DFT results

Formula; Space group; System; Functional; r_min(Br–O), charge state q = +7 [angstrom]; Displacement of Br from the lattice site in charge state +7 [angstrom]; r_min(Br–O), charge state q = +5 [angstrom]; Displacement of Br from the lattice site in charge state +5 [angstrom]; r_min(Br–Li), charge state q = +1 [angstrom]; Displacement of Br from the lattice site in charge state +1 [angstrom]
ferroelectric LiNbO3; R3c; Br on O's site; DD-RSH-CAM; 1.63; 2.09; 1.69; 1.56; 2.29; 0.41